DFT results

Crystal	Symmetry	System	Functional	Remark	Result
rutile (titanium(IV) oxide)	-	point defect Tc<sub>Ti</sub>, charge -2, spin 3/2, about Cs symmetry, nucleus: O with 2 Ti at 1.86 to 1.95 Å and 1 Tc at 2.06 Å, 2.06 Å from the atom with the most spin, mean of 2 alike	r²SCAN on HSE06 geometries	this charge is never the stable one	eQV_zz/h at the ¹⁷O nucleus -2.52 MHz; net spin within the atom's Voronoi cell 0.041 electrons
α-aluminum(III) oxide	-	point defect Ni<sub>i</sub>, charge -1, spin 1/2, about C1 symmetry, nucleus: O with 4 Al at 1.79 to 2.15 Å, 2.72 Å from the atom with the most spin	r²SCAN on HSE06 geometries	this charge is never the stable one	eQV_zz/h at the ¹⁷O nucleus 1.52 MHz; net spin within the atom's Voronoi cell 0.028 electrons
B1 magnesium monoxide	-	point defect Li<sub>Mg</sub>, charge +1, spin 1, about Cs symmetry, nucleus: O with 6 Mg at 2.08 to 2.14 Å, 2.95 Å from the atom with the most spin, mean of 2 alike	r²SCAN on HSE06 geometries	HSE06, which gave the structure, may spread the hole too far	eQV_zz/h at the ¹⁷O nucleus -0.78 MHz; net spin within the atom's Voronoi cell 0.044 electrons
ordered Hf<sub>0.5</sub>Zr<sub>0.5</sub>O<sub>2</sub>	No. 7	(Sc<sub>Hf</sub>–Sr<sub>Hf</sub>) defect complex, polar orthorhombic phase, Hf and Zr in alternate (001) planes, charge 0, spin 1/2, about C1 symmetry, nucleus: O with 1 O at 2.08 Å, 1 Hf at 2.10 Å, 1 Zr at 2.12 Å and 1 Sr at 2.32 Å, with the most spin	r²SCAN on HSE06 geometries	a lower, rearranged state exists	eQV_zz/h at the ¹⁷O nucleus -9.07 MHz; net spin within the atom's Voronoi cell 0.569 electrons
C-type yttrium sesquioxide	-	(Ca<sub>Y</sub>–F<sub>O</sub>) defect complex, charge +1, spin 1/2, on the Y site with 6 O at a mean 2.28 Å, about C1 symmetry, nucleus: O with 4 Y at 2.24 to 2.34 Å, 2.84 Å from the atom with the most spin	HSE06	the sign means little, as η is near 1	eQV_zz/h at the ¹⁷O nucleus -1.05 MHz; η 0.98
wurtzite ZnO	P63mc	Cu on Zn's site next to Mg on Zn's site, charge 0, spin 1/2, about C1 symmetry, nucleus: O with 1 Cu at 1.89 Å and 3 Zn at 1.99 Å, 1.89 Å from the atom with the most spin	r²SCAN on HSE06 geometries	-	eQV_zz/h at the ¹⁷O nucleus -2.42 MHz; net spin within the atom's Voronoi cell 0.132 electrons
wurtzite aluminium nitride	No. 186	(O<sub>N</sub>–Zr<sub>Al</sub>) defect complex, charge +1, spin 1/2, about Cs symmetry, nucleus: O with 3 Al at 1.88 to 1.92 Å and 1 Zr at 2.20 Å, part of the defect, 2.2 Å from the atom with the most spin	r²SCAN on HSE06 geometries	-	eQV_zz/h at the ¹⁷O nucleus 1.64 MHz; net spin within the atom's Voronoi cell 0.066 electrons
monoclinic ZrO2	P21/c	Ti on Zr's site next to a vacancy of O, charge +1, spin 1/2, on the O site with 3 Zr at a mean 2.09 Å, about C1 symmetry, nucleus: O with 2 Zr at 2.00 to 2.12 Å and 1 Ti at 2.11 Å, 2.11 Å from the atom with the most spin	DD-PBE0 on HSE06 geometries	the sign means little, as η is near 1	eQV_zz/h at the ¹⁷O nucleus 1.77 MHz
m-HfO2	-	technetium on the hafnium site, charge -2, spin 1/2, about C1 symmetry, nucleus: O with 2 Hf at 1.98 to 2.08 Å and 1 Tc at 2.08 Å, 2.08 Å from the atom with the most spin	r²SCAN on HSE06 geometries	-	eQV_zz/h at the ¹⁷O nucleus -1.62 MHz; net spin within the atom's Voronoi cell 0.025 electrons
monoclinic gallium sesquioxide	-	(C<sub>O</sub>–C<sub>O</sub>) defect complex, charge +1, spin 1/2, on the O site with 3 Ga at a mean 1.91 Å and the O site with 3 Ga at a mean 1.91 Å, about Ci symmetry, nucleus: O with 3 Ga at 1.83 to 1.92 Å, 2.9 Å from the atom with the most spin, mean of 2 alike	r²SCAN on HSE06 geometries	-	eQV_zz/h at the ¹⁷O nucleus 6.37 MHz; net spin within the atom's Voronoi cell 0.012 electrons
4H-SiC	P63mc	Ga on Si's site next to O on C's site, 4H polytype, charge 0, spin 1/2, on the hexagonal site of Si and the quasi-cubic site of C, about C1 symmetry, nucleus: O with 2 Si at 1.76 Å and 1 Ga at 2.15 Å, part of the defect, 2.45 Å from the atom with the most spin	DD-PBE0 on HSE06 geometries	the sign means little, as η is near 1	eQV_zz/h at the ¹⁷O nucleus -3.89 MHz
bixbyite diindium trioxide	No. 206	(Al<sub>In</sub>–Mo<sub>In</sub>) defect complex, charge +1, spin 1, on the In site with 6 O at a mean 2.18 Å and the In site with 6 O at a mean 2.19 Å, about C1 symmetry, nucleus: O with 1 Mo at 2.01 Å, 1 Al at 2.15 Å and 2 In at 2.25 to 2.28 Å, 2.01 Å from the atom with the most spin	PBEsol on HSE06 geometries	not a gapped ground state in this method; the sign means little, as η is near 1	eQV_zz/h at the ¹⁷O nucleus -2.65 MHz
orthorhombic disilicon dinitride oxide	No. 36	(Al<sub>Si</sub>–Al<sub>Si</sub>) defect complex, charge +1, spin 3/2, about C1 symmetry, nucleus: O with 2 Si at 1.61 to 1.65 Å, 4.16 Å from the atom with the most spin	r²SCAN on HSE06 geometries	-	eQV_zz/h at the ¹⁷O nucleus -4.69 MHz; net spin within the atom's Voronoi cell 0.034 electrons
tetragonal rutile tin(IV) oxide	-	(Ga<sub>Sn</sub>–Nb<sub>Sn</sub>) defect complex, charge +1, spin 1/2, about Cs symmetry, nucleus: O with 1 Ga at 1.96 Å and 2 Sn at 2.09 to 2.10 Å, 2.78 Å from the atom with the most spin, mean of 2 alike	r²SCAN on HSE06 geometries	-	eQV_zz/h at the ¹⁷O nucleus 6.06 MHz; net spin within the atom's Voronoi cell 0.047 electrons
rutile germanium(IV) oxide	No. 136	(As<sub>Ge</sub>–V<sub>Ge</sub>) defect complex, charge -2, spin 1/2, about C1 symmetry, nucleus: O with 2 Ge at 1.77 Å, 2.79 Å from the atom with the most spin	DD-PBE0 on HSE06 geometries	the sign means little, as η is near 1	eQV_zz/h at the ¹⁷O nucleus -6.97 MHz